Calculated properties

low-density amorphous InGaZnO₄ (5.24 g/cm³), O atom (bonded to 1 In, 1 Ga and 1 Zn; 3.44 Å from the defect) at an O vacancy holding one H (charge -1; as H on metal; the missing O was bonded to 1 In, 1 Ga and 1 Zn; nearest metals Ga at 1.8 Å, Zn at 2.1 Å, In at 2.3 Å, Zn at 2.9 Å and Zn at 3.2 Å) by HSE06 on r²SCAN geometries (remark: such values missed their lab check; a learned potential made the glass; it may ionize in a larger cell; metals trap two of the electrons, and in HSE06 such forms are almost never as stable as charge +1) -> ¹⁷O quadrupole coupling constant (C_Q) 4.04 MHz